Simulation summary

clean Si0.25Ge0.75(001)-2×1, band of the Si-H stretch of SiH3 bonded to Si (the higher in wavenumber of 2 such; one mode per cell) at the reacting site after the step Si2H6(g) → Si2H5* + H* (at the two atoms of one dimer (bare Si and bare Si)), 2.5 nm² cell / DFT (PBEsol) (remark: the product may have lower forms) / harmonic normal-mode frequency: 2114 1/cm
amorphous SiO2 with 4.1 OH per nm², etch step (*O)3Si(OH) + H2O(g) + NH3(g) → (*O)2Si(OH)2 + *OH + NH3(g) (H2O breaking the Si-O back bond, with NH3 as the proton's relay), at the Si that starts bonded to O at 1.59, O at 1.62, O at 1.64 and O at 1.65 Å, whose 1.62 Å bond breaks, 1.45 nm² cell / HSE06-D3(BJ)//r2SCAN+rVV10 with a CCSD(T) cluster correction (remark: not checked against measurements; a better way to the gas may need less; one patch of a glass that a learned potential made; one site of one small amorphous model; the surface is metastable, as it has a lower form) / desorption energy E_des of the volatile product: 0.75 eV
the gas-phase dissociative ionization e⁻ + FeCp(NH2) → Fe(NH2) + Cp⁺ + 2 e⁻ / r2SCAN-D4//ωB97X-D3(BJ) (remark: not checked against measurements; a ground state's spin is unsure) / 0 K thermochemical threshold energy: 11.85 eV
GaAs (F-43m), under a constant hydrostatic pressure of 8 GPa, in tension along [100], other stresses relaxed, stress and strain counted from the hydrostatic state / r2SCAN meta-GGA (remark: past the first instability in r2SCAN) / lateral strain ε_lat parallel to [010] at 27.5% axial extension: -6.9 % / lateral strain ε_lat parallel to [010] at 28.7% axial extension: -7.3 % / lateral strain ε_lat parallel to [010] at 30% axial extension: -7.7 % / lateral strain ε_lat parallel to [010] at 32.5% axial extension: -9.0 %
amorphous HfO2 surface with OH at an areal density of 6.7 nm⁻², O atom (bonded to H and C, and to Hf of the surface; donating an H bond to O) of intact adsorbed MeOH, at a coverage of 0.84/nm² / r2SCAN ΔSCF on r2SCAN+rVV10 geometries (remark: not checked against measurements; one small patch, and a learned potential made the glass) / chemical shift ΔE_b of the O 1s binding energy relative to O bound to H and C in gaseous methyl alcohol: -1.43 eV / initial-state part of the O 1s shift (relative to O bonded to H and C in gaseous MeOH): 0.61 eV / final-state (screening) part of the O 1s shift (relative to O bonded to H and C in gaseous MeOH): -2.04 eV
reaction CoCp(CO)2* → CoCp(CO)* + CO* on Si-terminated CoSi2(111) / rev-vdW-DF2 (remark: this method missed its lab check) / activation energy (E_a) relative to the adsorbed reactant state: 0.85 eV / apparent activation energy relative to the gas-phase reactant: -0.48 eV
amorphous oxide with a metal composition of In:Ga:Zn = 3:1:2, O atom (bonded to 3 In; 3.55 Å from the defect) at interstitial H (charge -1; as H on metal; nearest metals In at 1.7 Å, Zn at 2.4 Å, Zn at 2.4 Å, Zn at 2.5 Å and In at 2.8 Å) / LAK on r2SCAN geometries (remark: such values missed their lab check; a learned potential made the glass; usually not the lowest form at this charge) / ¹⁷O quadrupolar coupling constant C_Q: 5.87 MHz
Al_i in amorphous Ta3N5, charge: +3, configurational average over supercells / r2SCAN meta-GGA (remark: a learned potential made the glass) / Q_Bader(Al) at the saddle point of the migration path: 2.48 e / total magnetization at the diffusion saddle point: 0 μ_B / shortest interatomic distance to Al at the migration transition state: 1.79 Å / strain energy of the glass at the transition state of migration: 4.38 eV